First-principles data

the (112̄0) rhombohedral CrLaAs₂ surface (R3̄m, rhombohedral) (8.0 Å slab) was studied in HSEsol (remark: doubtful: it includes the strain energy of another functional's geometry), where its surface energy equals 1.2 J/m². The (100) surface of CoPdNi (C2/m) (10.6 Å film) was studied in HSE06 (remark: doubtful: it includes the strain energy of another functional's geometry), where its surface energy equals 1.3 J/m². Within r²SCAN+D3(BJ)-ATM+SOC, a neutral missing Se atom (next to 1 Cd and 3 Hg) in rhombohedral HgCd₆S₅Se₂ (R3m, rhombohedral) (supercell of 42 atoms) is found to have a calculated widest gap near the Fermi level of 0.957 eV and a calculated gap between filled and empty levels of 0.957 eV. rhombohedral Au₂Nb₃Zr₃ (R32, rhombohedral) was studied in HSE06 (remark: doubtful: it includes the strain energy of another functional's geometry), where its energy of formation equals -0.3 eV per atom. Within SevenNet-0 (machine-learned potential), a neutral missing O atom in cubic RuLaK₂O₆ (Fm3̄m, cubic) (30-atom supercell, referenced to the pure elements) is found to have a defect formation energy of 0.1 eV. Within HSE06, the (010) monoclinic PdIrSi₂ surface (P2₁/m, monoclinic) (8.8 Å slab) (remark: doubtful: it includes the strain energy of another functional's geometry) is found to have a surface energy of 2.1 J/m². A (110)-oriented slab of Ti₂CO (about 8 Å thick, with manganese in place of the outermost titanium) was studied in PBEsol, where its net moment equals 0.3 μB per atom. Within HSE06, a neutral missing Si atom (next to 3 Ge, 2 Si and 5 W) in monoclinic ordered W₀.₇₅Mo₀.₂₅Ge₀.₅Si₁.₅ (C2/m, monoclinic) (36-atom supercell, referenced to the pure elements) (remark: doubtful: it includes the strain energy of another functional's geometry) is found to have a defect formation energy of 2.8 eV. Within r²SCAN+rVV10, a neutral O vacancy in LuCu2O4 (I41/a) (28-atom cell) is found to have a density of states within about 0.4 eV of the Fermi level of 0.229 states/eV per atom, a spin polarisation near the Fermi level of 63.31 %, a net spin moment of the cell of 4 μB and a largest spin moment on one atom of 0.511 μB. the (101̄1) rhombohedral NiTaSi surface (R3̄m, rhombohedral) (13.2 Å slab) was studied in PBEsol, where its surface energy equals 2.5 J/m². Within r2SCAN, a neutral Ni vacancy in Ni2PO5 (Fddd) (32-atom cell) is found to have a density of states within about 0.4 eV of the Fermi level of 0.284 states/eV per atom, a net spin moment of the cell of 0.027 μB and a largest spin moment on one atom of 1.660 μB. Within HSE06, P replacing O (site 2 of 3) in monoclinic Ba₆O₅F (C2/m, monoclinic) (1-in-15 replacement) is found to have a density of states within about 0.4 eV of the Fermi level of 0.149 states/eV per atom. Within r2SCAN, a (101̄0)-oriented slab of InRh₂Ba (roughly 12 angstroms thick, using the ordered phase's crystallographic axes, outermost rhodium atoms replaced by copper) is found to have a density of states within about 0.2 eV of the Fermi level of 0.787 states/eV per atom. tetragonal PdMg₂H₄ (I4/mmm, tetragonal) was studied in HSE06, where its calculated band gap equals 0.0 eV. the (101̄0) trigonal Sn₂CuNi surface (P3̄m1, trigonal) (13.9 Å slab) was studied in r2SCAN, where its surface energy equals 1.1 J/m². the (101̄0) hexagonal In₃Cu₂Y₃ surface (P6̄2m, hexagonal) (12.9 Å slab) was studied in HSE06, where its calculated band gap equals 0.0 eV. Within PBEsol, the (010) surface of TiMnSb (Pnma) (7.6 Å film) (remark: doubtful) is found to have a work function of 4.2 eV. Ge replacing Fe in rhombohedral Fe₂O₃ (R3̄c, rhombohedral) (1-in-16 replacement) was studied in r2SCAN (remark: doubtful), where its spin polarisation near the Fermi level equals -95.07 %, its net spin moment of the cell equals 70 μB and its largest spin moment on one atom equals 4.029 μB. The (110) surface of Sc3RhAu2 (P4/mmm) (9.3 Å film) was studied in r2SCAN, where its calculated band gap equals 0.0 eV. Within r2SCAN, a neutral missing N atom in antiperovskite PdCo₃N (supercell of 40 atoms) is found to have a density of states within about 0.4 eV of the Fermi level of 0.646 states/eV per atom, a spin polarisation near the Fermi level of -76.38 %, a net spin moment of the cell of 46.05 μB and a largest spin moment on one atom of 2.061 μB. Within EAM (force field), the (001) monoclinic Cu₂AgAu₂Pd₂ surface (C2/m, monoclinic) (11.8 Å slab) is found to have a surface energy of 1.6 J/m². Mo replacing Hf in tetragonal BiHfMg (I4/mmm, tetragonal) (1-in-10 replacement) was studied in r²SCAN+SOC, where its density of states within about 0.4 eV of the Fermi level equals 0.407 states/eV per atom. trigonal Pt₂YSrP₂ (P3̄m1, trigonal) was studied in PET-OMAD-S (machine-learned potential) (remark: without LO-TO splitting), where its top optical phonon equals 330 cm⁻¹. Within HSE06, neutral Cu on the P site in tetragonal Cu₅AgP (P4/mmm, tetragonal) (28-atom supercell, referenced to the pure elements) (remark: doubtful: it includes the strain energy of another functional's geometry) is found to have a defect formation energy of 1.4 eV.